Task: estimate the r2SCAN + SOC result for trigonal WMo2Se4S2 (P3m1) (remark: The undoped crystal's own electrons and holes change the coefficient by 10 μV/K or more up to 10¹⁹ per cm³ at 900 K, and the second set's often at heavier doping and lower temperature too. Those values hang on the gap, and on giving electrons and holes the same relaxation time. r2SCAN usually makes a gap too narrow. HSE06 gives these bands a gap of 1.13 eV).
Answer: 600 K conductivity-to-relaxation-time ratio (undoped) 0.0023 ×10¹⁸ per Ω m s and 900 K conductivity-to-relaxation-time ratio (undoped) 0.054 ×10¹⁸ per Ω m s

Q: What does HSE06 + SOC give for hexagonal YAuSn (P63mc)?
A: The σa/τ (undoped, 300 K) is 61 ×10¹⁸ per Ω m s, the σa/τ (undoped, 600 K) is 63 ×10¹⁸ per Ω m s, the σa/τ (undoped, 900 K) is 67 ×10¹⁸ per Ω m s, the ratio of c-axis electrical conductivity to relaxation time at 300 K without doping is 22 ×10¹⁸ per Ω m s, the ratio of c-axis electrical conductivity to relaxation time at 600 K without doping is 23 ×10¹⁸ per Ω m s and the ratio of c-axis electrical conductivity to relaxation time at 900 K without doping is 26 ×10¹⁸ per Ω m s.

Task: estimate the r2SCAN + SOC result for rhombohedral LaAuTeS (R-3m) (remark: The undoped crystal's own electrons and holes change the coefficient by 10 μV/K or more up to 10¹⁹ per cm³ at 300 K, up to 10²⁰ at 600 K and up to 10²⁰ at 900 K, and the second set's often at heavier doping and lower temperature too. Those values, of which some even have their sign reversed, hang on the gap, and on giving electrons and holes the same relaxation time. r2SCAN can close a real gap).
Answer: σa/τ (undoped, 300 K) 3.1 ×10¹⁸ per Ω m s, σa/τ (undoped, 600 K) 7.1 ×10¹⁸ per Ω m s, σa/τ (undoped, 900 K) 11 ×10¹⁸ per Ω m s, ratio of c-axis electrical conductivity to relaxation time at 300 K without doping 0.22 ×10¹⁸ per Ω m s, ratio of c-axis electrical conductivity to relaxation time at 600 K without doping 0.30 ×10¹⁸ per Ω m s and ratio of c-axis electrical conductivity to relaxation time at 900 K without doping 0.45 ×10¹⁸ per Ω m s

Task: estimate the HSE06 + SOC result for orthorhombic Cu3TaTe2Se2 (Cmm2).
Answer: σa/τ (undoped, 900 K) 0.00016 ×10¹⁸ per Ω m s, conductivity-to-relaxation-time ratio (undoped, b direction, 900 K) 0.00013 ×10¹⁸ per Ω m s and ratio of c-axis electrical conductivity to relaxation time at 900 K without doping 0.00012 ×10¹⁸ per Ω m s